DFT results

formula; case; theory; spacing between the facing atomic planes of layers 1 and 2 (from the bottom) [Å]; spacing between the facing atomic planes of layers 2 and 3 (from the bottom) [Å]; spacing between the facing atomic planes of layers 3 and 4 (from the bottom) [Å]
4-layer GaS in the AbbA-BccB-AbbA-BaaB stacking order; sites lettered from the bottom, anions in capitals; r²SCAN+rVV10; 3.182; 3.176; 3.207